Simulation summary

When Zn on the Ga site neighboring Cd on the Ga site in GaN (gallium nitride) (charge 0, spin 1, about C1 symmetry, nucleus: Ga with 4 N at 1.90 to 1.95 Å, 3.36 Å from the atom with the most spin) is calculated with r²SCAN on HSE06 geometries, the quadrupole coupling eQVzz/h of ⁶⁹Ga is 13.4 MHz and the net spin on the atom (in its Voronoi cell) is -0.004 electrons.
When Cl on the O site neighboring C on the O site in β-gallium oxide (charge 0, spin 1/2, on the O site with 3 Ga at a mean 1.91 Å and the O site with 4 Ga at a mean 2.01 Å, about Cs symmetry, nucleus: Ga with 4 O at 1.95 to 2.14 Å, 1 C at 1.97 Å and 1 Cl at 2.48 Å, 1.97 Å from the atom with the most spin, mean of 2 alike) is calculated with hybrid DFT (HSE06) (remark: this charge is never the stable one), the quadrupole coupling eQVzz/h of ⁶⁹Ga is -52.7 MHz, the field-gradient asymmetry η is 0.32, the net spin on the atom (in its Voronoi cell) is 0.004 electrons, the net s spin on the atom (in its PAW sphere) is -0.004 electrons, the net p spin on the atom (in its PAW sphere) is -0.001 electrons and the net d spin on the atom (in its PAW sphere) is 0.005 electrons.